1. Si(111) with one H bonded to every outermost Si atom, etch step (*Si)3SiF + H2O(g) → (*Si)2SiF(OH) + *SiH (H2O breaking the Si-Si back bond), 1.15 nm² cell: transition-state theory on r2SCAN+rVV10 (remark: this method missed its lab check on barriers) log10 of the rate of crossing the barrier in s⁻¹ (from the gas at 1 Torr, per free site, 25 °C) -20.5, log10 of the rate of crossing the barrier in s⁻¹ (from the gas at 1 Torr, per free site, 250 °C) -10.8, log10 of the rate of crossing the barrier in s⁻¹ (from the gas at 1 Torr, per free site, 600 °C) -5.4, log10 of the rate constant of crossing the barrier in s⁻¹ (from the adsorbed state, 25 °C) -14.4, log10 of the rate constant of crossing the barrier in s⁻¹ (from the adsorbed state, 250 °C) -3.7
2. amorphous SiO₂ slab with an areal density of 4.1 OH per nm², etch step (*O)2SiF2 + HF(g) → (*O)SiF3 + *OH (HF breaking the Si-O back bond, with a neighbouring group of the surface as the proton's relay; once the site has reacted with 1 HF), at a site where one Si atom starts bonded to F at 1.57, F at 1.57, O at 1.61, O at 1.61 Å, 1.45 nm² cell: transition-state theory on HSE06-D3(BJ)//r2SCAN+rVV10 (remark: r2SCAN+rVV10 missed its lab check on barriers; a higher saddle may lie on the way; one patch of a glass that a learned potential made; one site of one small amorphous model; the surface is metastable, as it has a lower form) log10 of the rate of crossing the barrier in s⁻¹ (from the gas at 1 Torr, per free site, 250 °C) -10.1, log10 of the rate of crossing the barrier in s⁻¹ (from the gas at 1 Torr, per free site, 600 °C) -5.4, log10 of the rate constant of crossing the barrier in s⁻¹ (from the adsorbed state, 25 °C) -20.8, log10 of the rate constant of crossing the barrier in s⁻¹ (from the adsorbed state, 250 °C) -7.1, log10 of the rate constant of crossing the barrier in s⁻¹ (from the adsorbed state, 600 °C) 0.2